DFT results

Within r²SCAN+rVV10, PtTeCl2 [P21/m, no. 11] is found to have a hole mass (at 9° from c) of 0.80 m_e, a hole mass (along b) of 1.1 m_e and a hole mass (at 9° from the normal to the bc plane) of 6.4 m_e. Within r2SCAN meta-GGA, LaCuSnS3 [P21/m, no. 11] is found to have a nearest neighbours (Cu–S) of 2.26 Å, a nearest neighbours (Sn–S) of 2.64 Å and a nearest neighbours (La–S) of 2.89 Å. Within r2SCAN meta-GGA, Ni7GaSb2As2 [I4/mmm] is found to have an absorption of a small sphere in water (400 to 700 nm) of 17 μm²/μm³ and an absorption of a small sphere in water (700 to 1350 nm) of 3.2 μm²/μm³. Within r2SCAN meta-GGA, Fe3PdP8 [P2/m, no. 10] is found to have a mean Bader charge (Fe) of 0.39 e, a mean Bader charge (Pd) of 0.01 e and a mean Bader charge (P) of -0.15 e. Within r²SCAN+U, CsLiPuO3 [P21/m, no. 11] is found to have a magnetisation of 0.43 T. Within r²SCAN+U, Sr4LaMn5O13 [P2/m, no. 10] is found to have an energy above hull of 14 meV/atom and a density of 5.62 g/cm³. Rh2In9 [P21/c, no. 14] was studied in r2SCAN meta-GGA, where its mean Bader charge (Rh) equals -0.94 e and its mean Bader charge (In) equals 0.21 e. calcium orthostannate [Cmce, no. 64] was studied in r2SCAN meta-GGA, where its hole mass (along a) equals 2.5 m_e, its hole mass (along c) equals 3.7 m_e and its hole mass (along b) equals 9.9 m_e.